1. the gas-phase reaction In(OiPr) → In + OiPr: PBE0-D3(BJ) In-O bond length to the leaving ligand in the reactant 2.012 Å, summed Wiberg-Mayer bond order to the departing ligand 0.88, relaxed force constant of the breaking bond 217 N/m, q<sub>Bader</sub>(LG), reactant (LG = leaving group) -0.70 e, non-ZPE-corrected dissociation energy to fragments in their unrelaxed geometries 351 kJ/mol